DFT results

We ran GGA-PBEsol on SnGe₇ (Amm2) and found that its energy of formation is 0.1 eV per atom.
When Sc₃AlIn₂N₆ (C2/m) is calculated with PET-OMAD-S (machine-learned potential), the energy of formation is -1.1 eV per atom.
We ran PET-MAD-S 1.6 (machine-learned potential) on WMo₂Si₆ (C222) and found that its energy of formation is -0.4 eV per atom.
When zinc-blende CuCl (F-43m) is calculated with GGA-PBEsol, the energy of formation is -0.4 eV per atom. Experiment gives CuCl (F-43m) a formation enthalpy of -137.2 kJ/mol.